Computed values

| compound | case | method | remark | atomic moment of yttrium by Hirshfeld analysis [μ_B] | total magnetization [μ_B] |
|---|---|---|---|---|---|
| one Y atom on free-standing pristine monolayer 1T-HfSe2 | where it lands | r²SCAN+rVV10 | the spin state depends on the k-mesh | 0.21 | 3 |